Calculated properties

Calculations on an yttrium adatom on platinum (111) with r2SCAN+rVV10 (remark: the program warned about an electronic state) yield a distance to the nearest Pt atom (at the easiest hop's saddle) of 2.55 Å, a height above the clean surface's outermost atom (at the easiest hop's saddle) of 2.06 Å, a Bader charge (at the easiest hop's saddle) of 1.69 e and a magnitude of its Hirshfeld spin moment (at the easiest hop's saddle) of 0.00 μB.